DFT results

When the (1 1 0) facet of barium rhodium phosphide BaRhP in P2_13 is calculated with r2SCAN meta-GGA, the work function is 1.77 eV.
When the (20-21) facet of barium indium germanide BaIn2Ge2 in P-3m1 is calculated with DFT (PBEsol), the work function is 3.05 eV.